amorphous SrTiO3 with one added Ni atom, charge 0, mean over cells by r2SCAN (remark: a learned potential made the glass) → Q_Bader(Ni) at the saddle point of the migration path 0.29 e, net spin moment at the transition state of migration 0.0 μ_B, nearest-neighbour distance of Ni at the migration saddle point 1.86 Å, elastic strain energy of the glass network at the migration transition state 0.99 eV
Ta5N6 (P63/mcm), Ni on N's site by r2SCAN → Bader charge on Ni -0.19 e, Ni site moment, m(Ni) 0 μ_B, trace of the relaxation volume tensor 2.6 Å³, minimum Ni-N distance 2.19 Å, minimum Ni-Ta distance 2.51 Å